Computed values

With HSE06, we obtain for Tl2ZnSnS4 in I-42m a calculated energy gap of 1.27 eV.
Calculations on CsPtCuH6 in P312 with r2SCAN shifted to the HSE06 gap yield a long-wavelength index of refraction of 2.12, a high-frequency dielectric constant ε∞ of 4.48, an optical constant n at 589 nm of 2.30, a Δn (long-wavelength limit) of 0.337, a refractive-index anisotropy at 589 nm of 0.517 and a direct-transition absorption onset at α = 1 × 10⁴ cm⁻¹ of 2.81 eV.
With r2SCAN, we obtain for Y2Ni2Cu in Immm a shortest Ni–Ni bond length of 2.46 Å, a shortest Ni–Cu distance of 2.51 Å and a shortest Y–Ni distance of 2.79 Å.
With r2SCAN, we obtain for Y2NiCu2 in C2/m a shortest Ni–Cu distance of 2.38 Å, a shortest Y–Ni distance of 2.82 Å and a shortest Y–Cu distance of 2.88 Å.